* (11-20)-oriented SrAu2Cu surface [No. 166], 11.1 Å film: r2SCAN+SOC WF 3.66 eV
* ordered PbS0.8Te0.2 [No. 71], neutral S vacancy (site 2 of 2), 30-atom cell: HSE06 computed widest DOS gap near the Fermi level E_F 0.410 eV, computed energy gap between occupied and unoccupied states 0.410 eV
* tetragonal PbTiO3 [P4mm], Lu substituting for Ti, 1 in 8: WC (remark: doubtful: it includes the strain energy of another functional's geometry) ΔE_sub 1.64 eV
* VCr7Fe [No. 42]: r2SCAN average distance between Fe and its 8 nearest neighbours 2.470 angstrom
* ZrTi2Fe3 [P4/mmm], (110) surface, 4.2 Å film: PBEsol+DMFT computed band gap E_g 0.00 eV
* MgCd3Se3Te [P3m1], (11-20) surface, 10.9 Å film: HISS computed band gap E_g 2.46 eV
* (010)-oriented Ca3Mg2In3 surface [No. 71], 9.8 Å film: r2SCAN+D3(BJ)-ATM DOS near E_F (about ±0.2 eV) 0.454 states/eV per atom
* Y5SnTe4 [No. 87], neutral interstitial Sn, 30-atom cell, from the pure elements: PBEsol ΔE_f 3.47 eV
* (100)-oriented Ta4FeCo surface [No. 97], 12.1 Å film: r2SCAN surface energy per unit area 3.13 J/m^2
* AlGa3S4Se2 [No. 8]: PET-OMat-S (machine-learned potential) compression modulus 26 GPa
* (100)-oriented BaMgZnGa2 surface [No. 119], 9.1 Å film: LDA WF 3.49 eV
* (100)-oriented MoIr2Co surface [No. 139], 3.8 Å film: vdW-DF-cx WF 4.81 eV
* Y3CBi [P4/mbm], (101) surface, 7.9 Å film: PBEsol surface energy per unit area 1.23 J/m^2
* RbTlS [P3m1], (11-20) surface, 10.7 Å film: TASK valence band maximum below the vacuum level 3.68 eV
* Pt3Al [No. 140], Cr-for-Al substitution, 1 in 8: HSE06 ΔE_sub 2.33 eV
* LuScC3N6 [No. 146]: PET-OMAD-S (machine-learned potential) polycrystalline shear wave velocity 2.986 km s⁻¹, θ_D from elastic constants 412.4 K